Calculated properties

Ti6AgGe in P-6m2 by PET-OMat-S (machine-learned potential) → ΔEf -0.17 eV atom⁻¹
InAuI₂ (indium gold iodide) in C2/m by PBEsol+D3(BJ) → ΔEf -0.38 eV atom⁻¹
HfTiMo2N4 in P2/m by GGA-PBEsol → ΔEf -1.11 eV atom⁻¹
intermetallic TaNb₂W₃ in P4/mmm by GGA-PBEsol → ΔEf -0.07 eV atom⁻¹
TaPt₂S₃Te₂Se in Cm by r2SCAN+D3(BJ)+SOC (remark: doubtful: it includes the strain energy of another functional's geometry) → ΔEf -0.55 eV atom⁻¹
intermetallic ScAgIn in Amm2 by optB86b-vdW (remark: doubtful: it includes the strain energy of another functional's geometry) → ΔEf -0.35 eV atom⁻¹
NaLiBe₂As₂ (sodium lithium beryllium arsenide) in P3̄m1 by RPA@r2SCAN (remark: doubtful: it includes the strain energy of another functional's geometry) → ΔEf -0.56 eV atom⁻¹
BaNiBiO₆ (barium nickel bismuth oxide) in P312 by r²SCAN → ΔEf -1.26 eV atom⁻¹
MnP-type WP in Pnma by HSE06 (remark: doubtful: it includes the strain energy of another functional's geometry) → ΔEf -0.41 eV atom⁻¹
AsP3Te6 in Cm by r2SCAN+D3(BJ) → ΔEf 0.11 eV atom⁻¹
intermetallic LaIr₂Zn₂ in I4/mmm by vdW-DF (remark: doubtful: it includes the strain energy of another functional's geometry) → ΔEf -0.44 eV atom⁻¹
intermetallic V₂MoPd in P4/mmm by HSE06 → ΔEf -0.12 eV atom⁻¹
YCuP (yttrium copper phosphide) in P6̄m2 by LDA → ΔEf -1.13 eV atom⁻¹
CaPt₃P (calcium platinum phosphide) in I4mm by BEEF-vdW → ΔEf -0.82 eV atom⁻¹
TiIrGe (titanium iridium germanide) in P6̄m2 by HSE06 (remark: doubtful: it includes the strain energy of another functional's geometry) → ΔEf -0.82 eV atom⁻¹
Ba₂HfPtO₆ (barium hafnium platinum oxide) in Fm3̄m by LDA → ΔEf -2.86 eV atom⁻¹
NbZr₃C₄ (niobium zirconium carbide) in Pmmm by HSE06 (remark: doubtful: it includes the strain energy of another functional's geometry) → ΔEf -0.94 eV atom⁻¹
Rb₂MgI₃Cl in Immm by r²SCAN → ΔEf -1.79 eV atom⁻¹
ScTiP₂ (scandium titanium phosphide) in I4₁/amd by GGA-PBEsol → ΔEf -1.35 eV atom⁻¹
ordered SnS₀.₂₅Te₀.₇₅ in C2/m by GGA-PBEsol → ΔEf -0.32 eV atom⁻¹
Mg2PN3 in Cmc21 by MACE-MPA-0 (machine-learned potential) → ΔEf -1.00 eV atom⁻¹
ordered V₃Mo₁.₅W₀.₅ in Amm2 by optB88-vdW (remark: doubtful: it includes the strain energy of another functional's geometry) → ΔEf -0.10 eV atom⁻¹
ordered ScSb₀.₅As₀.₅ in R3̄m by LDA → ΔEf -1.23 eV atom⁻¹
intermetallic Ca₆MgCd₃Al₂ in I4mm by GGA-PBEsol → ΔEf -0.26 eV atom⁻¹